At the RPBE level, an undercoordinated Si atom with three C neighbours near the interface of 4H-SiC/SiO2 on the polar faces of the 4H-SiC (0.8 Å into the 4H-SiC from interface 1, the Si face, (0001), of 4H-SiC against SiO2, total charge 0, reaction: Si• + NH3 → Si-NH2 + H) (remark: one path at one site in one model; an end point may not be fully relaxed; more than one step, with one saddle converged; not checked against measurements) shows an energy of the transition state relative to the neutral dangling bond alone and NH3 in the gas of 3.12 eV. According to r²SCAN+rVV10, the reaction O-H* + Ta(NMe2)5 → O-Ta(NMe2)4* + HNMe2 (Ta(NMe2)5 = pentakis(dimethylamido)tantalum) on amorphous SiO2 with 4.1 OH per nm² (1.45 nm² cell) (remark: this method missed its lab check on barriers; a lower path may exist; one patch of a glass that a learned potential made; the slab has a lower form) has an activation barrier (from the adsorbed state) of 0.02 eV and a transition-state energy (relative to the separated reactants) of -1.22 eV. At the r²SCAN+rVV10 level, cerium-doped tetragonal-phase ZrO2 (P42/nmc), doping level 9.38% of cation sites (σ = 0, single SQS configuration, Zr29Ce3O64) (remark: not checked against measurements) shows a Hill bulk modulus of 190 GPa and a Hill shear modulus of 75 GPa. According to r²SCAN+rVV10, a shorted MIM capacitor with a wurtzite Zn0.67Mg0.33O(0001) dielectric and Ir(111) electrodes (8 cation planes thick, ordered alloy with zigzag chains of the rarer cation, fcc Ir strained to fit the film, abrupt single-domain model, at the interface that the polarization points toward) (remark: not checked against measurements) has a distance from the film's outermost cations to the electrode's first plane of 2.43 Å, a buckling of the electrode's first plane of 0.08 Å, a Bader charge of the nearer half of the electrode of -2.58 e/nm², a mean Bader charge of the film's outermost O of -1.39 e and a greatest height of the film's O beyond its outermost cations of -0.69 Å. At the r²SCAN+rVV10 level, the reaction Zr* + 4 F* + 4 SiCl4(g) → Zr vacancy + ZrCl4(g) + 4 SiFCl3(g) at a top Zr atom (originally bonded to 6 F) on β-ZrF4(-111) surface (surface area of 1.80 nm² per cell) (remark: this method missed its lab check on which materials etch) shows an overall reaction energy per atom removed of 1.36 eV. According to HSE, an arsenic interstitial defect (As(i)) in trigonal tellurium in P3_121, trigonal has a distance from the As atom to its nearest neighbour, Te (charge +3) of 2.61 Å, a distance from the As atom to its nearest neighbour, Te (charge +1) of 2.55 Å, a distance from the As atom to its nearest neighbour, Te (charge 0) of 2.53 Å and a distance from the As atom to its nearest neighbour, Te (charge -1) of 2.55 Å. At the r²SCAN level, aluminum at the Σ17 (410)[001] symmetric tilt boundary in face-centered cubic copper (solute coverage of one atom per 0.79 nm²) (remark: only its sign was checked against measurements) shows a Rice-Wang change in the work of separation per solute atom (negative if embrittling) (solute at its most stable site on either fracture surface) of 0.08 eV and a change in the work of separation per area (solute at its most stable site on either fracture surface) of 0.02 J/m². At the HSE06 on r²SCAN geometries level, an In atom (bonded to 5 O at 2.05 to 2.18 Å) in am-InGaZnO4 (quenched, defect-free, sample ID 5) (remark: such values missed their lab check, which had only other elements; a learned potential made the glass) shows a quadrupole coupling C_Q of ¹¹⁵In of -107 MHz. At the PBEsol (partly with r²SCAN force constants) + T-matrix and Boltzmann transport level, P on Ga's site in zinc-blende GaSb in F-43m (neutral) (remark: the same calculation in r2SCAN missed its lab check; rough, as its electronic state depends on the k-points; the host's gap nearly or wholly closes in this functional; the force constants are rough) shows a threshold defect concentration (lowering the lattice thermal conductivity at 300 K by 10%) of 1.3e+18 cm⁻³ and a threshold defect concentration (lowering the lattice thermal conductivity at 300 K by 50%) of 3.7e+19 cm⁻³. According to r²SCAN+rVV10, a freestanding (111)-oriented ZrO2 thin film 5 cation layers thick, cut from the ferroelectric orthorhombic Pca2_1 phase (polar direction c, 46 Å² surface cell with 2 H⁺ attached to the negative face and 2 OH⁻ to the positive face) (remark: not checked against measurements; sensitive to the arrangement of H; the k-mesh can miss a band edge) has an electron affinity (from the bulk band edge, polarization's positive face) of 1.38 eV and an electron affinity (from the bulk band edge, polarization's negative face) of 1.36 eV. According to r²SCAN ΔSCF on r²SCAN+rVV10 geometries, a surface O atom (bonded to O and 2 Hf; 2.2 Å below the adsorbate-free surface's top heavy atom) beside reacted F2 (split into 2 × F (on Hf)) on amorphous HfO2 with 6.7 OH per nm² (coverage 0.84 per nm²) (remark: its lab check passed, but had no case like this; one small patch, and a learned potential made the glass; other products may be lower; less sure, as electrons probably drifted into a level that the hole pulls down) has a core-level O 1s binding energy (from the vacuum level of the adsorbate-free surface, calibrated to one measured line) of 537.30 eV, a core-level O 1s binding-energy shift (relative to the substrate's own line) of 2.95 eV and a final-state (screening) part of the O 1s shift (relative to the substrate's own line) of 0.45 eV. According to transition-state theory on CCSD(T)//PBE0-D3(BJ), the gas-phase reaction ZnMe(StBu) → ZnMe(SH) + Me2C=CH2 (remark: not checked against measurements) has a log10 of the high-pressure rate constant in s⁻¹ (200 °C) of -12.7, a log10 of the high-pressure rate constant in s⁻¹ (300 °C) of -7.9 and a log10 of the high-pressure rate constant in s⁻¹ (400 °C) of -4.6. According to r²SCAN, MnP-type PdSi in Pnma (r2SCAN structure, axes b < a < c) has a product ρλ of resistivity and mean free path (constant mean free path, along a) of 10.9 ×10⁻¹⁶ Ω m², a product ρλ of resistivity and mean free path (constant mean free path, along b) of 15.2 ×10⁻¹⁶ Ω m², a product ρλ of resistivity and mean free path (constant mean free path, along c) of 16.4 ×10⁻¹⁶ Ω m² and a product ρλ of resistivity and mean free path (constant mean free path, from the conductivity's mean over directions) of 13.8 ×10⁻¹⁶ Ω m². At the HSE06 ΔSCF on r²SCAN geometries level, an In atom (neighbours O at 2.07, 2.08, 2.25 and 2.26 Å; H at 1.71 Å; nearest metal Zn at 2.96 Å; 1.71 Å from the defect) at an O vacancy holding two H (charge 0; as two H on metals; the missing O was bonded to 2 In and 2 Zn; nearest metals Zn at 2.1 Å, Zn at 2.2 Å, In at 2.2 Å, In at 2.5 Å and Zn at 3.5 Å) in amorphous In-Ga-Zn oxide (In:Ga:Zn = 1:1:2) (remark: not checked against measurements; a learned potential made the glass) shows a core-level In 3d binding-energy shift (relative to its element's mean in the defect-free film) of 0.25 eV. According to TASK on r²SCAN+rVV10 geometries, a shorted capacitor of wurtzite Al0.67Sc0.33N (0001) between Al(111) electrodes (8 cation planes thick, ordered alloy with zigzag chains of the rarer cation, fcc Al strained to fit the film, abrupt single-domain model, with 1/3 N added for each outermost cation at its top interface, polarized toward the top interface) (remark: the same calculation in HSE06 missed its lab check; an electrode reconstructed) has an electron barrier (interface that the polarization points away from) of 1.14 eV, an electron barrier (interface that the polarization points toward) of 1.16 eV, a hole barrier (interface that the polarization points away from) of 2.80 eV and a hole barrier (interface that the polarization points toward) of 2.79 eV. According to HSE, Ga on Hf's site in HfZrO4 in Pc (polar orthorhombic phase, Hf and Zr in alternate (001) planes, charge -2, spin 1/2, about C1 symmetry, nucleus: Zr with 7 O at 2.01 to 2.29 Å, 3.46 Å from the atom with the most spin) (remark: this charge is never the stable one) has a quadrupole coupling eQVzz/h of ⁹¹Zr of -24.2 MHz, a field-gradient asymmetry η of 0.83, a net spin on the atom (in its Voronoi cell) of 0.006 electrons, a net s spin on the atom (in its PAW sphere) of 0.001 electrons and a net d spin on the atom (in its PAW sphere) of 0.004 electrons. According to PBEsol + Boltzmann transport with a constant relaxation time, B2 LuZn (r2SCAN lattice parameters and atomic positions) (remark: the same calculation in r2SCAN missed its lab check on Hall coefficients for a constant mean free path; the mean Hall coefficient's sign depends on the scattering that is assumed) has an ordinary weak-field Hall coefficient at 295 K (negative if electron-like) of 0.655 ×10⁻¹⁰ m³/C. According to r²SCAN+rVV10, Ba-doped anatase TiO2 with 1 Ba substituting for Ti and 1 oxygen vacancy per 12 formula units (most stable of the configurations tested, unstressed, P1 space group) (remark: not checked against measurements; the anatase cell is partly reconstructed) has a mean bond length of Ti of 1.922 Å, an effective coordination number of Ti of 5.3, a mean bond length of Ba of 2.659 Å and an effective coordination number of Ba of 5.8. According to LAK on r²SCAN geometries, an O atom (bonded to 2 In and 1 Ga; 3.36 Å from the defect) at interstitial H (charge +1; as a hydroxyl; nearest metals Ga at 2.2 Å, Ga at 2.5 Å, Ga at 2.7 Å, In at 2.8 Å and Ga at 3.3 Å) in amorphous oxide with a metal composition of In:Ga:Zn = 2:2:1 (remark: such values missed their lab check; a learned potential made the glass) has a quadrupole coupling C_Q of ¹⁷O of 5.07 MHz. According to r²SCAN, a periodically ordered alloy containing 1 Mn_Al per 8 Al lattice sites in aluminium nitride (AlN) in P6_3mc, hexagonal (wurtzite-type, uncharged Al7MnN8 cell in space group P3m1, under pure shear stress along [-12-10] on (10-10), remaining stresses relaxed) has a true shear stress (at 21% shear strain) of 14.6 GPa, a true shear stress (at 21.9% shear strain) of 14.4 GPa, a true shear stress (at 22.8% shear strain) of 13.9 GPa and a true shear stress (at 24.5% shear strain) of 11.5 GPa. According to RPBE//r²SCAN+rVV10, the reaction Al* + 3 F* + H2(g) → Al vacancy + AlHF2(g) + HF(g) at a top Al atom (originally bonded to 5 F) on α-phase AlF3(11-20) (surface area of 1.39 nm² per cell) (remark: r2SCAN+rVV10 missed its lab check on which materials etch) has an overall reaction energy per atom removed of 3.66 eV. According to rev-vdW-DF2, CH3O/Al3Ti(110) adlayer system with Al termination (in-plane cell area 1.4 nm²) (remark: the surface itself rearranges; at best metastable in rev-vdW-DF2; may be far too high, as forms that rebuild the surface were set aside) has a work function (13.6 per nm²) of 2.64 eV. At the optB88-vdW//rev-vdW-DF2 level, the surface reaction cyclo[CH2CH2CHCHCH](ads) → CpH(ads) + H(ads) on Mo(110) (remark: not checked against measurements) shows a reaction energy (each species adsorbed separately) of -0.57 eV. According to LAK on r²SCAN geometries, an O atom (bonded to 1 In and 2 Ga; 3.22 Å from the defect) at interstitial H (charge +1; as a hydroxyl; nearest metals Ga at 2.4 Å, Ga at 2.5 Å, In at 2.6 Å, In at 2.9 Å and In at 3.1 Å) in In-Ga-O in the amorphous phase (In:Ga at. ratio 1:2) (remark: such values missed their lab check; a learned potential made the glass) has a quadrupole coupling C_Q of ¹⁷O of 3.90 MHz. According to HSE, interstitial H in alpha-Al2O3 in R-3c (charge -1) has a distance from H to Al (the 2 nearest Al) of 1.65 Å, a stretching force constant between H and Al (the 2 nearest Al) of 4.7 eV/Å², a distance from H to O (the 6 nearest O) of 2.12 Å and a stretching force constant between H and O (the 6 nearest O) of 4.5 eV/Å². At the PBEsol + dilute-defect thermodynamics level, the Cu-Al compound Cu3Al in Pmmn, orthorhombic (off-stoichiometric with 0.2 at% extra Al, axes chosen so that a < b) (remark: the same calculation in r2SCAN missed its lab check on diffusion in compounds) shows an effective activation energy at 300 °C of diffusion by the Al vacancy, formation plus migration (along b) of 2.86 eV, an effective activation energy at 300 °C of diffusion by the Cu vacancy, formation plus migration (along b) of 1.78 eV, an effective activation energy at 300 °C of diffusion by the Cu antisite-vacancy pair, formation plus migration (along b) of 3.42 eV and an effective activation energy at 300 °C of diffusion by the Cu interstitial, formation plus migration (along b) of 3.37 eV. At the CCSD(T)//ωB97X-D3(BJ) level, the gas-phase dissociative electron attachment e⁻ + GeEtCl → GeEt⁻ + Cl (remark: not checked against measurements) shows a thermochemical threshold energy at 0 K of 3.24 eV. At the HSE06 on r²SCAN geometries level, an O atom (bonded to 3 In and 1 Ga; 3.99 Å from the defect) at an O vacancy (charge 0; the missing O was bonded to 1 In and 2 Ga; nearest metals Ga at 1.7 Å, Ga at 1.7 Å, In at 2.5 Å, In at 2.9 Å and Ga at 3.2 Å) in In-Ga-O in the amorphous phase (In:Ga at. ratio 1:1) (remark: such values missed their lab check; a learned potential made the glass) shows a quadrupole coupling C_Q of ¹⁷O of -1.86 MHz. At the RPBE//rev-vdW-DF2 level, Mo((CH3)3CN)2(N(CH3)2) adsorbed on Si-terminated Mo3Si(110) (remark: the same calculation in rev-vdW-DF2 missed its lab check) shows a formation energy (against Mo(s), CH4(g), NH3(g) and H2(g)) of 10.01 eV. At the PBE0-D3(BJ)/SMD//B3LYP-D4 with no outer waters level, the aqueous half-reaction [Co(OH)3(H2O)3] + H⁺ + e⁻ ⇌ [Co(OH)2(H2O)4] (remark: the same calculation in ωB97M-V/SMD missed its lab check; the method's mean absolute error on like measurements is 0.38 V) shows a standard reduction potential vs SHE of 1.67 V. According to ωB97X-D3(BJ), gaseous Ni(C2H4)(CO)2⁺ (doublet, cation of: dicarbonyl(ethylene)nickel) has a shortest Ni-C distance (center to ligand) of 1.955 Å, a longest Ni-C distance (center to ligand) of 2.245 Å, a C-Ni-C angle of 102 degrees, a smallest C-Ni-C2H4 angle of 113 degrees and a largest C-Ni-C2H4 angle of 145 degrees. At the ωB97M-V//ωB97X-D3(BJ) level, the dissociation of gas-phase SBr2⁺ into SBr⁺ and Br (remark: not checked against measurements) shows a dissociation energy at 0 K of 2.23 eV.